Calculated properties

When CuHg2AlTe4 (space group #82) (temperature: 300, bands: hse06, carriers: holes, doping: 19) is calculated with AMSET without the carriers' screening of phonons (r2SCAN's bands fitted to HSE06's, with spin-orbit coupling), the μp at room temperature from AMSET is 68 cm²/Vs, the hole mobility μh at room temperature along the second-highest-mobility axis (AMSET) is 64 cm²/Vs, the relative contribution of polar optical phonons to hole scattering in the pure crystal at room temperature is 96 %, the inverse hole lifetime due to polar phonons in the impurity-free crystal at room temperature is 54.8 per ps, the AMSET-calculated mobility at room temperature for a hole concentration of 10¹⁹ cm⁻³ is 57 cm²/Vs and the electrical conductivity σ computed with AMSET for 10¹⁹ cm⁻³ hole doping at room temperature is 91 S/cm. We ran r2SCAN on Hf5Bi4 (space group #193) and found that its ΔEf is -0.10 eV/atom. We ran Ziman's formula (on r2SCAN's electron-phonon coupling, with PBEsol's spin-orbit correction) on Ta3Mo (space group #65) and found that its temperature coefficient of the phonon-limited resistivity at room temperature (r2SCAN, with any spin-orbit correction) is 0.356 % per K. When calcium magnesium tungstate (space group #14) is calculated with r2SCAN+rVV10, the maximum acousto-optic figure of merit M2 for longitudinal waves is 0.40 10⁻¹⁵ s³/kg, the maximum Brillouin figure of merit n⁷p²/(ρv) is 39.3 10⁻⁹ m² s/kg, the pressure derivative of the average refractive index (dn/dP) is 1.34 10⁻³ per GPa and the maximum stress-optic constant C is 3.10 per TPa. We ran Boltzmann equation in the hybrid HSE06 on Zr2MoO6 (space group #2) (temperature: 300) and found that its mean frequency-normalised phonon linewidth at room temperature from HSE06 Boltzmann transport is 1.49 % and its fractional contribution of the wave-like channel to κph at room temperature (BTE, HSE06 force constants) is 2.54 %. We ran r2SCAN on Sc2HCl2 (space group P-3m1) (remark: the magnetic order is undecided) and found that its net spin moment is 0.11 μB per atom. When a (211)-oriented surface of C15 CaPd2 is calculated with r2SCAN, the E_surf is 1.27 J/m^2. When CuBSeS (space group #24) (gap: own, wavelength: 1550, height: 310) is calculated with MPB, on r2SCAN, the smallest distance between the centers of two waveguides for 1550 nm light is 1235 nm.